Calculated properties

Within r2SCAN+rVV10, YRuAl [No. 62] is found to have a shear elastic modulus of 38 GPa and a Young's modulus E of 104 GPa.
Within r2SCAN, the (001) facet of Sr4Sb2Te [No. 122] is found to have a surface formation energy of 0.63 J/m².
Within HSE06, ErMn2O5 [No. 55] (remark: 4f levels left out) is found to have a theoretical minimum direct energy gap of 3.06 eV.
KZnAs [No. 129] was studied in HSE06, where its theoretical minimum direct energy gap equals 0.83 eV and its theoretical E_g (with SOC) equals 0.69 eV.
The (212) surface of YZrRu2 [P4/mmm] was studied in PBEsol, where its surface formation energy equals 2.16 J/m².
MnGa4O8 [No. 12] was studied in r2SCAN (remark: the magnetic order is undecided), where its net magnetization equals 0.23 μB per atom.
NaAsS2 [No. 14] was studied in r2SCAN, where its net magnetization equals 0.00 μB per atom.
The (011) facet of HfPtZn [No. 63] was studied in r2SCAN, where its surface formation energy equals 1.79 J/m².